Calculated properties

N dangling bond (backed by two Si) near the interface of SiO2 on Si3N4 (model 2), 1.6 Å from interface 2 on the amorphous Si$_3$N$_4$ side by HISS (remark: one site in one model; shallow levels aren't counted) => stable charge state q at E$_F$ = E$_V$ (amorphous Si$_3$N$_4$) 0.00 e, equilibrium defect charge in the n-type limit, E$_F$ = E$_C$ of amorphous Si$_3$N$_4$ -1 e
reaction MoH2Cp2* → MoHCp2* + H* on Mo(110) precovered with 4.6 H per nm², 1.75 nm² surface supercell by rev-vdW-DF2 => ZPVE correction to the forward barrier height -0.06 eV